[r²SCAN] Ca2AgSn2 (C2/m, No. 12): distance between the nearest silver and tin atoms = 2.76 Å, distance between the nearest calcium and tin atoms = 3.28 Å
[r2SCAN+rVV10] La3SbTe2 (Immm): density of states at the Fermi level with spin-orbit coupling = 0.52 per eV per atom
[r2SCAN+rVV10] La4SiPS2 (P2/m, No. 10): 5d orbital population per La atom (occupied states) = 2.0, 4f orbital population per La atom (occupied states) = 0.2, band center ε_4f − E_F of occupied La states = -2.14 eV, 3p orbital population per Si atom (occupied states) = 3.0, band center ε_3p − E_F of occupied Si states = -1.20 eV, 3p orbital population per P atom (occupied states) = 3.8
[r2SCAN+rVV10] rubidium disulfide (Immm, No. 71): VB1–VB2 splitting = 0.11 eV
[r2SCAN+rVV10] Cs2H2Te (C2/c): 5p orbital population per Cs atom (occupied states) = 6.0, occupied Cs 5p band centre relative to the VBM = -8.54 eV, 1s orbital population per H atom (occupied states) = 1.0, occupied H 1s band centre relative to the VBM = -7.28 eV, 5s orbital population per Te atom (occupied states) = 1.8, occupied Te 5s band centre relative to the VBM = -8.78 eV
[r²SCAN] ScIrZn (P-62m, No. 189): mean net atomic charge of Sc from Bader analysis = 1.59 e, mean net atomic charge of Ir from Bader analysis = -1.65 e, mean net atomic charge of Zn from Bader analysis = 0.05 e
[r²SCAN] YFe2Ni (R-3m, No. 166): log-log slope of magnetic moment versus volume = 0.86, B = 110 GPa
[r2SCAN+rVV10] Tl2ScGaI6 (R3): calculated E_g = 2.04 eV